DFT results

With rev-vdW-DF2, we obtain for the band of the O-H stretch of OH bonded to Si (2 modes per cell) at the reacting site before the step O-SiMe3* + AlCl3 → O-AlCl2* + SiMe3Cl (earlier: SiMe3(NMe2) binds at O-H and loses NMe2 as HNMe2) on α-cristobalite SiO2(101) with 4.9 single silanols per nm² (1.6 nm² cell) (remark: not checked against measurements) an IR intensity per cell from the dynamic dipole normal to the surface of 31 km/mol.